Computed values

[RPBE ΔSCF on r2SCAN+rVV10 geometries] bare Co(0001) slab, P atom (bonded to 3 H, and to 2 Co of the surface) of intact adsorbed PH3, coverage 1.19 per nm² (remark: not checked against measurements; at best metastable, as a reacted form is lower): shift in P 2p3/2 core ionisation energy (binding energy plus adsorbate-free surface work function) relative to phosphorus attached to 3 H in PH3 gas = -1.95 eV